compound, symmetry, case, theory, remark, result
a-InZnO (In:Zn = 1:3), -, "O atom (bonded to 2 In and 2 Zn; to 2 In and 1 Zn without the defect; 3.83 Å from the defect) at interstitial H (charge +1; as a hydroxyl; nearest metals Zn at 2.3 Å, Zn at 2.4 Å, Zn at 2.5 Å, Zn at 2.8 Å and In at 3.3 Å)", HSE06 on r2SCAN geometries, "such values missed their lab check; a learned potential made the glass; includes a lasting rearrangement of the glass; the sign means little, as η is near 1", C_Q (e²qQ/h) of ¹⁷O -3.07 MHz
a-InGaO (In:Ga = 1:2), -, "In atom (bonded to 6 O; to 5 O without the defect; 3.48 Å from the defect) at an O vacancy (charge +2; the missing O was bonded to 2 In and 2 Ga; nearest metals In at 2.0 Å, Ga at 2.3 Å, Ga at 2.4 Å, In at 2.5 Å and In at 3.5 Å)", LAK on r2SCAN geometries, "such values missed their lab check, which had only other elements; a learned potential made the glass; the sign means little, as η is near 1", QCC C_Q for In-115 -166 MHz
amorphous phase of In-Ga-Zn-O with 5:1:6 cation stoichiometry, -, "O atom (neighbours Zn at 1.94 Å (which has 3 O), Zn at 1.97 Å (4 O), Zn at 1.99 Å (3 O), Zn at 2.03 Å (4 O); 2.61 Å from the defect) at an O vacancy (charge 0; the missing O was bonded to 2 In and 2 Zn; nearest metals In at 1.7 Å, Zn at 1.7 Å, In at 2.4 Å, Zn at 2.7 Å and Zn at 3.1 Å)", HSE06 on r2SCAN geometries, such values missed their lab check; a learned potential made the glass, C_Q (e²qQ/h) of ¹⁷O -2.25 MHz; η (EFG) 0.70
amorphous phase of In-Ga-Zn-O with 10:1:1 cation stoichiometry, -, "O atom (bonded to 3 In and 1 Zn; 3.45 Å from the defect) at an O vacancy holding two H (charge +2; as one H on metal and a hydroxyl; the missing O was bonded to 2 In and 1 Ga; nearest metals Ga at 1.8 Å, In at 2.0 Å, In at 2.3 Å, In at 3.2 Å and In at 3.5 Å)", r²SCAN, "such values missed their lab check; a learned potential made the glass; the sign means little, as η is near 1", C_Q (e²qQ/h) of ¹⁷O 2.33 MHz; η (EFG) 0.91
molybdenum vacancy near the interface of amorphous HfO2 on monolayer MoS2, -, "3.0 Å into the monolayer MoS2 from interface 1, at a site bonded to 6 S", HSE06+D3(BJ), one site in one model; one charge is only metastable; the carrier is trapped on other atoms nearby; not converged with the cell's size; this method missed its lab check, vertical level for charge -2 → -3 above the VBM of monolayer MoS2 2.41 eV; Franck-Condon shift in the final state of the -2 → -3 charge transition 0.27 eV; vertical level for charge -3 → -2 above the VBM of monolayer MoS2 2.01 eV; Franck-Condon shift in the final state of the -3 → -2 charge transition 0.14 eV; ΔQ (-2/-3) 1.7 amu^½ Å
amorphous In-Zn oxide (In:Zn = 1:1), -, "In atom (bonded to 6 O at 2.10 to 2.39 Å), defect-free, quenched sample 6", LAK on r2SCAN geometries, "such values missed their lab check, which had only other elements; a learned potential made the glass; the sign means little, as η is near 1", QCC C_Q for In-115 171 MHz
SrRuO3/t-PbTiO3 (P4mm)/SrRuO3 (001) junction with SrO-terminated electrodes at zero bias (short circuit), -, "17 cation planes thick, ending in TiO2, cubic perovskite SrRuO3 strained to fit the film, abrupt single-domain model, with Nb in place of all the outermost cations at its top interface, polarized away from the top interface", HSE06 band edges on the r2SCAN+rVV10 line-up, "this method missed its lab check; sensitive to the k-mesh; carriers spilled into the film in r2SCAN+rVV10, so barriers and fields reflect a pinned band edge, not the interface; electrons in the film probably pin an interface's barrier", electron injection barrier at the electrode from which the polarization points away 0.71 eV; electron Schottky barrier height with polarization pointing toward the interface 0.18 eV; hole Schottky barrier height with polarization pointing away from the interface 2.19 eV; Φ_p (P pointing toward the interface) 2.72 eV
gas-phase oxidative addition of Cl2 to RhCl(CO) to form RhCl3(CO), -, -, PBE0-D3(BJ)//ωB97X-D3(BJ), "the same calculation in ωB97M-V missed its lab check on activation energies; DFT didn't confirm the whole path; spin-contaminated; a lower saddle may exist; part of the path wasn't followed, so the barrier may be higher", singlet TS enthalpy at 298 K with respect to the isolated reactants -68.0 kJ/mol
Hf(NMe2)4 adsorbed on amorphous Ta2O5 with 4.7 OH per nm², -, "coverage 0.79 per nm², intact", r2SCAN+rVV10, "not checked against measurements; one small patch, and a learned potential made the glass; the surface is metastable, as it has a lower form; at best metastable, as a reacted form is lower in r2SCAN+rVV10", "electronic adsorption energy ΔE_ads, exothermic negative -2.13 eV"
a-GaZnO (Ga:Zn = 1:2), -, "O atom (bonded to 2 Ga and 1 Zn; 2.83 Å from the defect) at an O vacancy holding two H (charge 0; as two H on metals; the missing O was bonded to 1 Ga and 3 Zn; nearest metals Zn at 2.0 Å, Ga at 2.2 Å, Zn at 2.3 Å, Zn at 2.3 Å and Ga at 3.3 Å)", HSE06 on r2SCAN geometries, such values missed their lab check; a learned potential made the glass, C_Q (e²qQ/h) of ¹⁷O 5.49 MHz
diamond-cubic germanium, -, "C_{Ge}-C_{Ge} complex, net spin 0 μB at charge -2 and 1 μB at charge -3, in a metastable form at charge -2", HISS, "a lower electronic state was found; the pair isn't bound at some charges; such barriers missed their lab check, and real ones can be far lower", "classical activation energy for electron capture at charge -2, from the CC diagram 0.01 eV; Marcus activation energy for electron capture by the defect in charge state -2 0.02 eV; activation barrier for capture of a hole at charge -3, Marcus model 0.51 eV"
amorphous HfO2 with 6.7 OH per nm², -, "band of the bend of OH bonded to two Hf (the 2nd highest in wavenumber of 6 such; one mode per cell) at the reacting site before the step O-H* + O-HfCl3* → (O)2HfCl2* + HCl (earlier: HfCl4 binds at O-H and loses Cl as HCl), 1.2 nm² cell", r2SCAN+rVV10, "such values missed their lab check in r2SCAN+rVV10; one small patch, and a learned potential made the glass", ω_harm 926 1/cm; harmonic wavenumber after deuteration (H → D) 668 1/cm
the reaction Co(CO)4* → Co(CO)3* + CO* on Al/Co-terminated CoAl(110) precovered with 4.4 H per nm², -, 0.91 nm² cell, harmonic transition-state theory on RPBE//rev-vdW-DF2, "may be too fast, as any rise to the separated fragments isn't counted", log10 of the unblocked reaction probability per gas-surface encounter at 300 °C (no blocking by the layer) 0.0
MoP, P-6m2, "N trapped at a vacancy of P, N next to 6 Mo", r²SCAN, "rough, from a coarse k-mesh", relaxation volume ΔV_rel -8.1 Å^3
clean (111) surface of aluminum, -, "band of the symmetric Al-Mo stretch of Mo bonded to four Al and four Cl (mixed with the motion of the slab's own bonds; Al-Cl stretch of Cl bonded to Al and Mo; one mode per cell) at the reacting site before the step MoCl4* → MoCl3* + Cl* (earlier: MoCl5 dissociates at its bond to Cl), 1.1 nm² cell", r2SCAN+rVV10, such values missed their lab check in r2SCAN+rVV10, ω_harm 337 1/cm
amorphous phase of In-Ga-Zn-O with 3:2:1 cation stoichiometry, -, "O atom (bonded to 1 In and 2 Ga; 3.09 Å from the defect) at interstitial H (charge +1; as a hydroxyl; nearest metals Ga at 2.4 Å, Zn at 2.7 Å, In at 2.7 Å, Ga at 2.8 Å and In at 3.2 Å)", r²SCAN, "not checked against measurements; a learned potential made the glass; without the cell's charged background, about 0.2 eV higher per unit of positive charge; with the core hole its sign may differ", "ΔE_B(O 1s, initial state) with respect to the pristine-film O average 0.68 eV; initial-state O 1s core-level binding energy shift relative to the same atom in the defect-free structure 0.15 eV"
added Co atom in a-Al2SiO5, -, mean over cells' lowest sites, DD-PBE0 on r2SCAN geometries, not checked against measurements; a learned potential made the glass; charge or spin leaves the guest in some cells; an electronic state is unsure; this method may prefer other sites, (+3/+2) thermodynamic transition level above the valence band edge 1.08 eV
monoclinic zirconium(IV) oxide, P21/c, "Al_{Zr}-Hf_{Zr} complex, charge 0, spin 1/2, about C1 symmetry, nucleus: O with 1 Al at 2.11 Å and 2 Zr at 2.32 to 2.33 Å, with the most spin", DD-PBE0 on HSE06 geometries, "a lower, rearranged state exists", a_iso(¹⁷O) -45.5 MHz; A_dip(¹⁷O) (A∥ = A_iso + 2A_dip) -127 MHz; quadrupolar coupling constant χ of oxygen-17 -14.4 MHz; Voronoi spin population of the atom 0.874 electrons
rutile GeO2, P42/mnm, Bi on Ge's site, HSE, this method missed its lab check, upper limit of the stable charge-state range 1 e; lowest stable charge state q -1 e
gaseous MoO2(OOH)F, -, -, ωB97X-D3(BJ), -, permanent electric dipole moment (μ) 2.69 D
MoBr* dissociation into Mo* and Br* on the Si-terminated (10-11) surface of hexagonal MoSi2, -, -, harmonic transition-state theory on r2SCAN+rVV10//rev-vdW-DF2, "the same calculation in rev-vdW-DF2 missed its lab check on barriers; the surface itself rearranges; no saddle, and the path may rise further", "log10 of the reverse rate constant in s⁻¹ at 300 °C, per site at unit coverages 13.1"
4H-carborundum, -, "point defect Re_{Si}, 4H polytype, charge +1, spin 1, on the quasi-cubic site of Si, about C3v symmetry, nucleus: C with 4 Si at 1.87 to 1.89 Å, 4.38 Å from the atom with the most spin, mean of 6 alike", PBEsol on HSE06 geometries, -, isotropic ¹³C hyperfine coupling constant 1.43 MHz; b(¹³C) (where A∥ = a + 2b) 0.41 MHz; Voronoi spin population of the atom 0.006 electrons
the aqueous cleavage of the Ge-Si bond of Ge(SiH3)(OH)2-SiH3 (a cluster model of SiGe) by OH⁻, -, "6 further explicit waters, etchant at 1 mol/L, associative path", ωB97M-V/SMD//B3LYP-D4, this method missed its lab check; ωB97M-V's barriers for Ge and SiGe are far above those from measured etch rates, gas-phase ΔE_el part of the activation Gibbs energy at 25 °C -43.6 kJ/mol; implicit-solvent correction to the activation free energy at 25 °C 59.9 kJ/mol; ΔZPE term of the free-energy barrier ΔG‡ at 25 °C -1.0 kJ/mol; thermal enthalpy term in the activation free energy at 25 °C -0.6 kJ/mol; entropic contribution (−TΔS‡) to the Gibbs free energy of activation at 25 °C 54.8 kJ/mol
O interstitial near the amorphous Al2O3/amorphous InGa3Zn2O8 interface, -, "2.2 Å into the amorphous InGa3Zn2O8 from interface 1, bonded to 1 Al + 1 In + 1 Zn at charge +2, bonded to 2 Al + 1 Ga + 1 Zn at charge -2, Fermi level at the VBM of amorphous InGa3Zn2O8, against O2 molecules", r²SCAN, one site in one model; the defect moves or rebonds away from this site; its depth differs with its charge; not checked against measurements, defect formation energy E_f for q = -2 2.57 eV
reaction Ni(tmeda)* → Ni(CH3N(CH3)CH2CHN(CH3)CH3)* + H* on Ni/Si-terminated NiSi(010) (axes b < a < c), -, tmeda: tetramethylethylenediamine, r2SCAN+rVV10//rev-vdW-DF2, "the same calculation in rev-vdW-DF2 missed its lab check; the barrier may be too low, as DFT didn't follow the whole path; the barrier may be far too high, as the path may not begin at the reactant's lowest pose", activation energy from the adsorbed reactant 1.46 eV
the reaction Si3H8* → SiH3SiHSiH3* + H* on Si-terminated NiSi2(111) precovered with 15.6 Ni per nm², -, 1.15 nm² cell, RPBE//rev-vdW-DF2, "the barrier may be far too high, as the path may not begin at the reactant's lowest pose", E_TS − E(gas-phase reactant) -1.34 eV
rutile titanium(IV) oxide, -, "point defect Tc_{Ti}, net spin 3 μB at charge 0 and 2 μB at charge -1", HSE, "depends on the cell's size; the host also self-traps holes; from an extrapolated curve; such barriers missed their lab check, and real ones can be far lower", "activation barrier for capture of a hole at charge -1, Marcus model 1.25 eV"
a free-standing (001) film of 6 cation layers cut from monoclinic (P21/c) ZrO2, -, "2×1 cell, bare, doped with 2 La for Zr and 1 O vacancy per 54 Å² cell, dopants in the outermost cation layer", r2SCAN+rVV10, not checked against measurements; includes a lasting rearrangement of the host; the k-mesh can miss a band edge, ionisation energy at the face closer to the dopants 5.98 eV; ionisation potential of the surface furthest from the dopants 8.09 eV; depth of the conduction band minimum below the vacuum level of the face near the dopants 1.70 eV; χ (surface far from the dopants) 3.82 eV; calculated band-gap energy (counting any surface states) 4.3 eV
theta-aluminum(III) oxide, -, "Ga_{Al}-V_{Al} complex, charge -2, spin 1/2, on the Al site with 4 O at a mean 1.77 Å and the Al site with 4 O at a mean 1.77 Å, about C1 symmetry, nucleus: O with 4 Al at 1.80 to 2.04 Å, 2.6 Å from the atom with the most spin", PBEsol on HSE06 geometries, -, a_iso(¹⁷O) -4.89 MHz; A_dip(¹⁷O) (A∥ = A_iso + 2A_dip) -7.48 MHz; quadrupolar coupling constant χ of oxygen-17 -0.86 MHz; Voronoi spin population of the atom 0.043 electrons
the gas-phase ligand exchange RhH2Cl + BH3 → RhH3 + BH2Cl, -, -, r2SCAN-D4 on a saddle from the learned potential OrbMol-v2, not checked against measurements; DFT didn't confirm this saddle, singlet transition-state energy without ZPE relative to the free reactants -136.7 kJ/mol
protonolysis reaction SiHCl(CH3)2(g) + HCl(g) → SiHCl2CH3(g) + CH4(g), -, -, PBE0-D3(BJ)//ωB97X-D3(BJ), -, ΔH_r(T = 298 K) -93.3 kJ/mol
added Li atom in a-Ni50Zr50, -, "relaxed from the largest voids, mean over sites", PBEsol on r2SCAN geometries, not checked against measurements; a learned potential made the glass; some hops end in hardly any well, "insertion energy at the transition state of the easiest hop, with respect to bulk Li 1.50 eV"